LuTaO4 in P2_1/c, No. 14
functional: HSE06
calculated minimum direct band gap: 5.48 eV
calculated band gap including spin-orbit coupling: 5.32 eV
calculated lowest direct bandgap including spin-orbit interaction: 5.41 eV

BaPdGa in C2/m, No. 12
functional: r2SCAN
V_zz(Ba): -5.56 ×10²¹ V/m²
electric field gradient asymmetry η at the barium nucleus: 0.64
magnitude of e²qQ/h at the Ba site: 31.7 MHz
highest-frequency Ba NQR line: 16.9 MHz
V_zz(Pd): 10.2 ×10²¹ V/m²
electric field gradient asymmetry η at the palladium nucleus: 0.19

PrRu4As12 in Im-3
functional: r2SCAN
V_zz(Pr): 0.00 ×10²¹ V/m²
V_zz(Ru): 6.71 ×10²¹ V/m²
electric field gradient asymmetry η at the ruthenium nucleus: 0.00
magnitude of e²qQ/h at the Ru site: 74.6 MHz
highest-frequency Ru NQR line: 22.4 MHz
V_zz(As): -14.1 ×10²¹ V/m²

Y4Ag in I4/mmm, No. 139
functional: r2SCAN
unscreened plasma frequency: 2.54 eV
rms band velocity at the Fermi level: 2.69 ×10⁵ m/s
bulk resistivity × electron mean free path: 22.5 ×10⁻¹⁶ Ω m²
ω_p,min: 1.44 eV
highest plasma frequency ω_p in any direction: 2.93 eV
resistivity–mean free path product along the best axis: 17.1 ×10⁻¹⁶ Ω m²

Ni5SnS in P4/mmm, No. 123
functional: r2SCAN
bulk modulus K: 181 GPa

LiYNpS4 in Imma, No. 74
functional: HSE06
calculated minimum direct band gap: 2.73 eV

Ag5Ga3 in Pmm2, No. 25
functional: r2SCAN
ε_1 at 633 nm: -24
ε_2 at 633 nm: 16

LaPdAgGe2 in I-4m2
functional: r2SCAN
remark: metallic, and in good metals electrons carry most of the heat
bulk-to-shear modulus ratio: 2.24
longitudinal acoustic velocity: 4.44 km/s
v_t: 2.35 km/s
average sound speed v_avg: 2.63 km/s
Debye temperature θ_D: 287 K
minimum lattice thermal conductivity κ_min: 0.69 W m-1 K-1

Sc8Co2In in C2/m, No. 12
functional: r2SCAN
unscreened plasma frequency: 1.56 eV
rms band velocity at the Fermi level: 1.67 ×10⁵ m/s
bulk resistivity × electron mean free path: 37.0 ×10⁻¹⁶ Ω m²
ω_p,min: 1.02 eV
highest plasma frequency ω_p in any direction: 2.02 eV
resistivity–mean free path product along the best axis: 23.1 ×10⁻¹⁶ Ω m²

Ba2CeUO6 in I4/m, No. 87
functional: r2SCAN+U
closest U–O contact distance: 2.16 Å
closest Ce–O contact distance: 2.35 Å
closest Ba–O contact distance: 2.79 Å

Ni4Ta2O9 in P-3c1
functional: r2SCAN+U
basal-plane hole effective mass: 5.6 m_e
m*_h,∥c: 14 m_e

ordered Bi2Te2.5Se0.5 in C2/m, No. 12
functional: r2SCAN+rVV10
second-order elastic constant C11: 58.8 GPa
second-order elastic constant C12: 13.9 GPa
second-order elastic constant C13: 15.0 GPa
second-order elastic constant C22: 71.3 GPa
second-order elastic constant C23: 26.8 GPa
second-order elastic constant C33: 49.3 GPa

Ba6Mg7 in R-3m, No. 166
functional: r2SCAN
bulk modulus K: 16 GPa

Hf2PtCu in P2_1/m, No. 11
functional: r2SCAN
second-order elastic constant C46: 3.2 GPa

NiPt6Cu in C2/m
functional: r2SCAN with spin–orbit coupling
MAE density: 0.89 MJ/m³
magnetocrystalline anisotropy (MCA): 0.64 meV per magnetic atom
magnetocrystalline anisotropy field μ₀H_A: 8.5 T
κ (magnetic hardness): 4.02
theoretical maximum energy product: 14 kJ/m³
total spin magnetisation (μ₀M_spin): 0.26 T

ordered CaMg0.5Zn0.5 in Cmcm, No. 63
functional: r2SCAN
closest Mg–Zn contact distance: 2.81 Å
closest Ca–Zn contact distance: 3.19 Å

AcCrAsO6 in C2, No. 5
functional: r2SCAN+U
m_e* (DOS): 15 m_e
N_c at room temperature: 1.4e+21 per cm³
energy separation to the next conduction band of the same spin: 0.00 eV
hole effective mass m_p*: 5.3 m_e
DOS effective mass m*_DOS (holes): 4.5 m_e
hole effective density of states (Nv) at room temperature: 2.4e+20 per cm³

C6H4Ag2N8 in Pna2_1, No. 33
functional: r2SCAN+rVV10
number of electrons in occupied 1s states per H atom: 0.7
centroid of the occupied H 1s PDOS (E_VBM = 0): -6.78 eV

RbHg2UCl6 in P-3m1, No. 164
functional: r2SCAN+rVV10
number of electrons in occupied 4p states per Rb atom: 6.0
centroid of the occupied Rb 4p PDOS (E_VBM = 0): -9.65 eV
number of electrons in occupied 5d states per Hg atom: 10
centroid of the occupied Hg 5d PDOS (E_VBM = 0): -4.02 eV
number of electrons in occupied 6d states per U atom: 2.5
number of electrons in occupied 5f states per U atom: 2.7

Cs2Zr7CI18 in R-3, No. 148
functional: r2SCAN+rVV10
average Cs Bader charge: 0.84 e
average Zr Bader charge: 1.68 e
average C Bader charge: -2.54 e
average I Bader charge: -0.61 e

YPt6Ge in P4/mmm, No. 123
functional: r2SCAN
mean atomic volume: 16.2 Å3/atom

Sr3O2(PO4) in Cmc2_1, No. 36
functional: r2SCAN
average volume of strontium atoms by Bader partitioning: 17.6 Å³
average volume of phosphorus atoms by Bader partitioning: 2.9 Å³
average volume of oxygen atoms by Bader partitioning: 17.5 Å³

AgBi5S8 in F-43m, No. 216
functional: r2SCAN+rVV10
bulk-to-shear modulus ratio: 7.14
longitudinal acoustic velocity: 3.37 km/s
v_t: 1.16 km/s
average sound speed v_avg: 1.32 km/s
Debye temperature θ_D: 130 K
minimum lattice thermal conductivity κ_min: 0.35 W m-1 K-1

CsK2InBr4 in P2/m, No. 10
functional: r2SCAN+rVV10 shifted to the HSE06 gap
index of refraction at 589 nm approximately perpendicular to the bc-plane: 1.84
refractive index n along [010] at λ = 589 nm: 1.84
n at 589 nm along the indicatrix axis 7° from the crystallographic c axis: 1.85

Ni3Zn2B in C2/m, No. 12
functional: r2SCAN
second-order elastic constant C11: 277 GPa
second-order elastic constant C12: 143 GPa
second-order elastic constant C13: 127 GPa
second-order elastic constant C22: 245 GPa
second-order elastic constant C23: 145 GPa
second-order elastic constant C33: 303 GPa

KLiBaF4 in Cmcm, No. 63
functional: r2SCAN
m*_h,∥c: 2.0 m_e
hole effective mass along the a axis: 3.9 m_e

Sr2PdAu3As4 in P-4m2, No. 115
functional: r2SCAN
density: 8.99 g/cm3

Au3In2Ga in Cmcm, No. 63
functional: r2SCAN
electronic DOS at the Fermi energy: 0.33 per eV per atom

Mg8ZnGa2 in C2/m, No. 12
functional: r2SCAN
remark: metallic, and in good metals electrons carry most of the heat
bulk-to-shear modulus ratio: 2.29
longitudinal acoustic velocity: 4.97 km/s
v_t: 2.61 km/s
average sound speed v_avg: 2.92 km/s
Debye temperature θ_D: 319 K
minimum lattice thermal conductivity κ_min: 0.76 W m-1 K-1

AuGe2 in Pnnm
functional: r2SCAN
calculated band gap: 0.00 eV

Li4YNp3Se8 in R-3m, No. 166
functional: r2SCAN
calculated band gap: 0.57 eV

SrScGa in P4/nmm, No. 129
functional: r2SCAN
magnitude of e²qQ/h at the Sc site: 15.3 MHz
highest-frequency Sc NQR line: 3.28 MHz
V_zz(Ga): 5.76 ×10²¹ V/m²
electric field gradient asymmetry η at the gallium nucleus: 0.00
magnitude of e²qQ/h at the Ga site: 23.8 MHz
highest-frequency Ga NQR line: 11.9 MHz